ordered Hf0.25Zr0.75S2 in R-3m
functional: r2SCAN+D3(BJ)
harmonic mean of the directional hole effective masses: 0.789 m0

F8OW2 in C2/m, neutral F vacancy (V_F) (site 3 of 3), 33-atom supercell
functional: rVV10
density of states within about 0.4 eV of the Fermi energy: 0.478 states/eV per atom

CuGaHg2Se4 in I-4, Sn incorporated on the Ga sublattice (Sn_Ga), sublattice concentration 1/5
functional: r2SCAN+rVV10
calculated E_LUMO − E_HOMO: 0.000 eV

HfNbS6Zr in P312, two-dimensional structure, 4-layer slab
functional: vdW-DF-cx
E_vac − EF: 5.53 eV

Cd4HgTe6Zn in P1
functional: GW (G₀W₀@r2SCAN)
calculated bandgap energy: 1.33 eV

AlCoGe in P4/nmm, Si incorporated on the Ge sublattice (Si_Ge), sublattice concentration 1/8
functional: r2SCAN+rVV10
substitutional energy: -0.36 eV

Al3InP3Sb in R3m, Mg incorporated on the Al sublattice (Mg_Al) (next to 4 P), sublattice concentration 1/12
functional: HSE06 hybrid DFT
calculated E_LUMO − E_HOMO: 0.000 eV

Au15AgIn4 in P4/mmm, neutral In vacancy (site 2 of 2), 40-atom cell
functional: r2SCAN meta-GGA
density of states within about 0.4 eV of the Fermi energy: 0.319 states/eV per atom

ordered Ta0.5Nb0.5Mo(010) in Cmm2, 11.4 Å thick layer
functional: r2SCAN meta-GGA
avg. NN distance rNN: 2.718 Å
geometric slab thickness excluding atomic radii: 9.274 Å
smallest interatomic separation: 2.670 Å

Ag2BaS4V(010) in I222, 3.5 Å thick layer
functional: DFT (PBEsol)
ionisation energy: 4.31 eV

CoGe2Ni3Si2 in Amm2, neutral H in an interstitial position (H_i), 32-atom supercell
functional: GAM
density of states within about 0.4 eV of the Fermi energy: 0.275 states/eV per atom

LaN2OTa in Pmc21
functional: DFT (PBEsol)
Debye temperature (elastic): 463.1 K

Co3Zn in P-6m2, Ni incorporated on the Co sublattice (Ni_Co) (next to 12 Co), 16.7% Ni-doped
functional: r2SCAN meta-GGA
a-axis lattice constant: 2.520 Å
cell length c: 8.224 Å
doped-site bond distance d_avg, averaged over the 12 nearest neighbours: 2.484 Å
change in cell volume per atom: -0.267 %

AgIrScZr in F-43m
functional: r2SCAN+SOC
cell volume per atom: 18.4 Å³ per atom

RuCo3 in P-6m2, (11-20) surface, 3.8 Å film
functional: r2SCAN meta-GGA
E_vac − EF: 4.42 eV

AlAs4Ga5N2 in Cm
functional: N12
density of states within about 0.4 eV of the Fermi energy: 0.031 states/eV per atom